Q: What does r²SCAN give for KSbO3 [R-3]?
A: The formation energy is -1.8 eV per atom.

Task: estimate the r²SCAN+rVV10 result for rhombohedral Si$_{3}$As$_{2}$Se$_{3}$ [R-3m, #166].
Answer: formation energy -0.1 eV per atom

Task: estimate the r²SCAN result for tetragonal PdNb$_{2}$Sc [P4/mmm, #123].
Answer: formation energy -0.2 eV per atom

Task: estimate the r²SCAN result for hexagonal RuW$_{2}$C [P6$_{3}$/mmc, #194].
Answer: formation energy 0.1 eV per atom

Q: What does r²SCAN+rVV10 give for orthorhombic Nb$_{2}$MgSe$_{4}$ [Pnnm, #58] (ISPIN = 1)?
A: The formation energy is -1.2 eV per atom.

Task: estimate the r²SCAN result for Mg5Si [P21/m].
Answer: formation energy 0.0 eV per atom

Task: estimate the r²SCAN result for triclinic FeMn$_{3}$Ge$_{3}$ [P-1, #2].
Answer: formation energy 0.0 eV per atom

Q: What does r²SCAN give for ZnBe2N2 [R-3m]?
A: The formation energy is -0.7 eV per atom.

Task: estimate the r²SCAN+U result for CuGaO2 [P-6m2] (no spin).
Answer: formation energy -1.2 eV per atom

Q: What does r²SCAN+U+rVV10 give for rhombohedral MnBr$_{2}$ (manganese(II) bromide) [R-3, #148]?
A: The formation energy is -1.2 eV per atom.
As measured, MnBr2 (P-3m1) has a formation enthalpy of -92.6 kcal/mol.

Q: What does r²SCAN+rVV10 give for monoclinic GaScSb$_{2}$ [P2/m, #10]?
A: The formation energy is -0.4 eV per atom.

Q: What does r²SCAN give for tetragonal GaMn$_{2}$Si [P4mm, #99]?
A: The formation energy is -0.2 eV per atom.

Q: What does r²SCAN give for MgTa [Cmme]?
A: The formation energy is 0.1 eV per atom.

Task: estimate the r²SCAN+rVV10 result for FeTlTe₂ [C2/m].
Answer: formation energy -0.2 eV per atom

Task: estimate the r²SCAN+U result for monoclinic WCu$_{3}$O$_{5}$ [Pc, #7].
Answer: formation energy -1.3 eV per atom

Q: What does r²SCAN give for Ca4O3 [Pm-3m]?
A: The formation energy is -2.6 eV per atom.

Q: What does r²SCAN+rVV10 give for Pd5C3Bi [C2]?
A: The formation energy is -0.1 eV per atom.

Task: estimate the r²SCAN result for hexagonal WYBa$_{3}$As$_{5}$ [P-62m, #189].
Answer: formation energy -1.0 eV per atom

Task: estimate the r²SCAN result for hexagonal Ni$_{3}$Ba$_{3}$As$_{4}$ [P-62m, #189].
Answer: formation energy -0.7 eV per atom

Q: What does GGA-PBEsol give for tetragonal ReIr$_{2}$O$_{6}$ [P4$_{2}$/mnm, #136]?
A: The formation energy is -1.1 eV per atom.

Task: estimate the r²SCAN+rVV10 result for trigonal Sb$_{4}$As$_{2}$Te$_{3}$ [P-3m1, #164].
Answer: formation energy 0.0 eV per atom

Q: What does r²SCAN give for A15 Nb$_{3}$Si (ISPIN = 1)?
A: The formation energy is -0.4 eV per atom.

Task: estimate the r²SCAN result for cubic Fe$_{7}$Si [Pm-3, #200].
Answer: formation energy 0.0 eV per atom

Task: estimate the r²SCAN+U+rVV10 result for triclinic TiBiSiO$_{5}$ [P1, #1].
Answer: formation energy -2.6 eV per atom